r²SCAN gives Mo3Co2Ni (space group P-6m2) (remark: without LO-TO splitting) a top optical phonon of 234 cm⁻¹. r²SCAN gives hexagonal La₂Pd₂SiAs (space group P6̄m2) (under 2 GPa) a lattice constant a of 4.305 Å, a lattice constant c of 8.268 Å, a density of 7.430 g/cm³, a mean distance to the nearest neighbour of 2.734 Å and a mean distance from the Si site to its 3 nearest neighbours of 2.485 Å. WC gives cubic InYScAl (space group F4̄3m) a density of states within about 0.2 eV of the Fermi level of 0.512 states/eV per atom and a mean Fermi velocity of 3.382 10⁵ m/s. PBEsol predicts that CaAg4Sb2 (space group R-3m) has an elastic constant C33 of 81.54 GPa, an elastic constant C44 of 13.71 GPa, a Poisson's ratio (Hill average) of 0.382, a longitudinal speed of sound in a polycrystal of 3.312 km/s, a transverse speed of sound in a polycrystal of 1.447 km/s and an elastic Debye temperature of 175.4 K. r²SCAN predicts that CdZn7Te8 (space group P3m1) has a lowest optical phonon at the zone centre (negative if imaginary) of 19.22 cm⁻¹, a mean lattice thermal conductivity at 300 K of 7.785 W/(m K), a lattice thermal conductivity across the c axis at 300 K of 8.682 W/(m K) and a mean lattice thermal conductivity at 300 K with a single isotope of each element of 8.035 W/(m K). r2SCAN+SOC predicts that tetragonal ZrNiSi₂ (space group P4/nmm) has a theoretical band gap of 0.00 eV. r²SCAN predicts that tetragonal NbRhCo₂ (space group P4/mmm) has a resistivity times mean free path, ρλ (in the basal plane) of 10.45 10⁻¹⁶ Ω m² and a resistivity times mean free path, ρλ (along c) of 9.563 10⁻¹⁶ Ω m². r²SCAN gives tetragonal NbRh₂Cu (space group P4/mmm) (in the ZrRh₂Cu lattice) a resistivity at 300 K of 15.5 μΩ cm. PBEsol gives tetragonal Rb₂Mg₂PBi (space group P4mm) a hole mass (harmonic mean over directions) of 0.461 m_e, a shear modulus (Hill average) of 15.48 GPa, a Young's modulus (Hill average) of 37.82 GPa, an elastic constant C11 of 56.81 GPa and an elastic constant C12 of 7.47 GPa. r²SCAN predicts that tetragonal In₂Al₂NAs₃ (space group P4̄m2) has a volume of 22.0 Å³ per atom. HSE06 gives rhombohedral ordered Cd₀.₇₅Zn₀.₂₅S₀.₂₅Te₀.₇₅ (space group R3m) ((112̄0) in-plane biaxial strain of -3%) a lowest optical phonon at the zone centre (negative if imaginary) of 24.13 cm⁻¹. HSE06 gives orthorhombic IrRh (space group Pmmn) an energy of formation of -0.03 eV per atom. r2SCAN+rVV10 gives orthorhombic ScAl₃Si₂O₁₀ (space group Pnn2) a hole mass (harmonic mean over directions) of 3.380 m_e. r2SCAN+D3(BJ) gives rhombohedral Hf₂TiSe₆ (space group R3̄) ((0001) in-plane biaxial strain of +3%, no out-of-plane cell relaxation) a mean distance to the nearest neighbour of 2.621 Å, a shortest distance from Ti to its first shell of neighbours of 2.604 Å and a longest distance from Ti to its first shell of neighbours of 2.604 Å. PET-OMat-S (machine-learned potential) predicts that tetragonal In₄GeS₃ (space group I4/mmm) (ε = +2% along [100], all other strain components zero) has an energy relative to the unstrained cell of 2.730 meV/atom and a uniaxial stress, positive in tension of 1.813 GPa. PBEsol gives tetragonal CdSn₄SeTe₄ (space group I4mm) an energy of formation of -0.30 eV per atom.